When Sr4IrSn [C2/c] is calculated with r2SCAN meta-GGA, the minimum Sr–Ir interatomic distance is 3.10 Å and the minimum Sr–Sn interatomic distance is 3.42 Å.
When YScIn [#107] is calculated with r2SCAN meta-GGA, the minimum Sc–In interatomic distance is 3.05 Å and the minimum Y–In interatomic distance is 3.28 Å.
When CsPuVI6 [#149] is calculated with r2SCAN+U, the minimum V–I interatomic distance is 2.90 Å, the minimum Pu–I interatomic distance is 3.11 Å and the minimum Cs–I interatomic distance is 3.87 Å.
When Tl2AgPuCl6 [#14] is calculated with r2SCAN+U, the minimum Ag–Cl interatomic distance is 2.71 Å, the minimum Pu–Cl interatomic distance is 2.72 Å and the minimum Tl–Cl interatomic distance is 3.20 Å.
We ran r2SCAN meta-GGA on MnFe2Ge2 [#51] and found that its minimum Fe–Ge interatomic distance is 2.41 Å, its Fe–Fe nearest-neighbor distance is 2.51 Å and its Mn–Mn nearest-neighbor distance is 2.58 Å.
When NiPt2 [#62] is calculated with r2SCAN meta-GGA, the minimum Ni–Pt interatomic distance is 2.61 Å.
We ran r2SCAN meta-GGA on Na3PbCe2S6 [#12] and found that its minimum Ce–S interatomic distance is 2.79 Å, its minimum Na–S interatomic distance is 2.86 Å and its minimum Pb–S interatomic distance is 2.96 Å.
We ran r2SCAN meta-GGA on KPa2S3 [P63/mmc] and found that its minimum Pa–S interatomic distance is 2.71 Å and its minimum K–S interatomic distance is 3.18 Å.
When Ba3PdBi2 [Pnma] is calculated with r2SCAN+rVV10, the minimum Pd–Bi interatomic distance is 2.94 Å and the minimum Ba–Pd interatomic distance is 3.29 Å.
We ran r2SCAN meta-GGA on Ta6InSb [#200] and found that its Ta–Ta nearest-neighbor distance is 2.63 Å, its minimum Ta–Sb interatomic distance is 2.95 Å and its minimum Ta–In interatomic distance is 2.96 Å.
We ran r2SCAN+U on Ba8CoTi3Si8O32 [P4] and found that its minimum Si–O interatomic distance is 1.59 Å, its minimum Ti–O interatomic distance is 1.69 Å, its minimum Co–O interatomic distance is 1.71 Å and its minimum Ba–O interatomic distance is 2.66 Å.
When Mn2Pd3Pt3 [Pmmm] is calculated with r2SCAN meta-GGA, the minimum Mn–Pd interatomic distance is 2.76 Å, the minimum Pd–Pt interatomic distance is 2.76 Å and the Pt–Pt nearest-neighbor distance is 2.76 Å.
We ran r2SCAN meta-GGA on ScHfFe2 [Fm-3m] and found that its minimum Hf–Fe interatomic distance is 2.75 Å and its minimum Sc–Fe interatomic distance is 2.75 Å.
When KPu2S3 [#194] is calculated with r2SCAN+rVV10, the minimum Pu–S interatomic distance is 2.77 Å and the minimum K–S interatomic distance is 3.18 Å.
We ran r2SCAN meta-GGA on Rb4CaU3O12 [#229] and found that its minimum U–O interatomic distance is 1.95 Å, its minimum Ca–O interatomic distance is 2.39 Å and its minimum Rb–O interatomic distance is 3.07 Å.
When CsTlTe2 [I4/mcm] is calculated with r2SCAN+rVV10, the minimum Tl–Te interatomic distance is 2.90 Å and the Cs–Cs nearest-neighbor distance is 3.81 Å.
When CoICl [#33] is calculated with r2SCAN+U+rVV10, the minimum Co–Cl interatomic distance is 2.29 Å and the minimum Co–I interatomic distance is 2.60 Å.
When NaBa2Fe2N3 [#15] is calculated with r2SCAN meta-GGA, the minimum Fe–N interatomic distance is 1.86 Å, the minimum Na–N interatomic distance is 2.41 Å and the minimum Ba–N interatomic distance is 2.68 Å.
We ran r2SCAN meta-GGA on BiTi2TaO8 [#12] and found that its minimum Ti–O interatomic distance is 1.80 Å, its minimum Ta–O interatomic distance is 1.97 Å and its minimum Bi–O interatomic distance is 2.32 Å.
We ran r2SCAN+rVV10 on Y4PtTe3 [#65] and found that its minimum Y–Pt interatomic distance is 2.81 Å and its minimum Y–Te interatomic distance is 3.05 Å.
We ran r2SCAN meta-GGA on BaZr4(AsO4)6 [#148] and found that its minimum As–O interatomic distance is 1.67 Å, its minimum Zr–O interatomic distance is 2.03 Å and its minimum Ba–O interatomic distance is 2.75 Å.
When Cs4Ni3F10 [#64] is calculated with r2SCAN+U, the minimum Ni–F interatomic distance is 1.94 Å and the minimum Cs–F interatomic distance is 2.93 Å.
When RbGaS2 [#15] is calculated with r2SCAN+rVV10, the minimum Ga–S interatomic distance is 2.27 Å and the minimum Rb–S interatomic distance is 3.31 Å.
When RbBaTaS4 [#62] is calculated with r2SCAN+rVV10, the minimum Ta–S interatomic distance is 2.25 Å, the minimum Ba–S interatomic distance is 3.22 Å and the minimum Rb–S interatomic distance is 3.29 Å.
When Ag2Au3 [#83] is calculated with r2SCAN meta-GGA, the Au–Au nearest-neighbor distance is 2.88 Å, the Ag–Ag nearest-neighbor distance is 2.89 Å and the minimum Ag–Au interatomic distance is 2.89 Å.
When YSc2GaN [#123] is calculated with r2SCAN meta-GGA, the minimum Sc–N interatomic distance is 2.21 Å, the minimum Y–N interatomic distance is 2.34 Å and the minimum Y–Ga interatomic distance is 3.12 Å.
We ran r2SCAN meta-GGA on Ni4Zn3Ga2 [#12] and found that its Zn–Zn nearest-neighbor distance is 2.43 Å, its minimum Ni–Ga interatomic distance is 2.44 Å and its minimum Ni–Zn interatomic distance is 2.49 Å.
We ran r2SCAN meta-GGA on Am4Zr3O12 [#2] and found that its minimum Zr–O interatomic distance is 2.07 Å and its minimum Am–O interatomic distance is 2.28 Å.
We ran r2SCAN meta-GGA on FeCuP6 [C2/m] and found that its minimum Fe–P interatomic distance is 2.20 Å, its P–P nearest-neighbor distance is 2.20 Å and its minimum Cu–P interatomic distance is 2.31 Å.
We ran r2SCAN meta-GGA on MgPdAgZn [#216] and found that its minimum Mg–Ag interatomic distance is 2.72 Å, its minimum Mg–Pd interatomic distance is 2.72 Å and its minimum Pd–Zn interatomic distance is 2.72 Å.
We ran r2SCAN+rVV10 on GdPuSe2 [#166] and found that its minimum Gd–Se interatomic distance is 2.89 Å and its minimum Pu–Se interatomic distance is 2.94 Å.
When Mg6ZnIn5 [#10] is calculated with r2SCAN meta-GGA, the minimum Mg–Zn interatomic distance is 3.04 Å and the minimum Mg–In interatomic distance is 3.07 Å.